Computed values

formula & case & theory & remark & result \\
\hline
a-InGaO (In:Ga = 1:2) & Ga atom (neighbours O at 1.89, 1.91, 1.92, 1.95 and 1.96 Å; nearest metal Ga at 2.93 Å; 4.8 Å from the defect) at an O vacancy (charge +1; the missing O was bonded to 1 In and 3 Ga; nearest metals Ga at 1.8 Å, Ga at 1.8 Å, Ga at 2.3 Å, In at 2.8 Å and Ga at 3.1 Å) & HSE06 on r2SCAN geometries & not checked against measurements; a learned potential made the glass; this method's Ga and In couplings were 30 to 70% too small in two measured radicals; the isotropic part lacks core polarization; this form is never the stable one in HSE06 & ⁶⁹Ga isotropic hyperfine coupling constant 41.8 MHz; smallest-magnitude ⁶⁹Ga A-tensor principal value 39.8 MHz; ⁶⁹Ga hyperfine principal value (intermediate in magnitude) 40.0 MHz; ⁶⁹Ga hyperfine tensor eigenvalue of greatest magnitude 45.6 MHz \\
HBr adsorption on Si(100)-2×1 with a single Cl on each atom of every dimer & adsorbed as the whole molecule, 0.85 per square nanometre & HSE06-D3//r2SCAN+rVV10 & not checked against measurements & E_ads (negative for stable adsorption) -0.19 eV \\
a Si vacancy near the interface of pseudomorphic Si0.5Ge0.5 on Si(001) & 7.7 Å into the Si0.5Ge0.5 from interface 1, at a site bonded to 2 Ge + 2 Si & r2SCAN & one site in one model; the same calculation in HSE06 missed its lab check & U_eff = E(q+1) + E(q−1) − 2E(q) at q = -1 0.22 eV \\
Ru self-adatom on Ru(0001) with 25 at.% Mo in the outermost layer & - & transition-state theory on RPBE with r2SCAN+rVV10's prefactor & not checked against measurements; the added element's arrangement is assumed & rate constant k_hop(25 °C) per path, easiest direction 200 s⁻¹; rate constant k_hop(100 °C) per path, easiest direction 24000 s⁻¹; rate constant k_hop(250 °C) per path, easiest direction 5.5e+06 s⁻¹; rate constant k_hop(400 °C) per path, easiest direction 1.1e+08 s⁻¹ \\